First-principles data

rhombohedral Co₃TeO₈ (R3̄m, rhombohedral) by r²SCAN+U+rVV10 => mass per unit volume 5.66 g/cm3
Gd2V2O7 (C2) by r²SCAN+U => mass per unit volume 5.36 g/cm3
triclinic Lu₄B₃C₄ (P1̄, triclinic) by DFT (r2SCAN) => mass per unit volume 9.40 g/cm3
tetragonal intermetallic Y₅Ni₂Ag (I4/mcm, tetragonal) by DFT (r2SCAN) (remark: elastically unstable) => mass per unit volume 5.78 g/cm3
monoclinic BaBiAlSe₄ (barium bismuth aluminum selenide) (P2₁/m, monoclinic) by r²SCAN+rVV10 => mass per unit volume 5.68 g/cm3
orthorhombic intermetallic CaIn₂Ga₄ (Cmcm, orthorhombic) by DFT (r2SCAN) => mass per unit volume 5.83 g/cm3
SrAu5Sb2 (Immm) by DFT (r2SCAN) => mass per unit volume 11.8 g/cm3
Hf3Mn2Au (P4/mmm) by DFT (r2SCAN) => mass per unit volume 12.8 g/cm3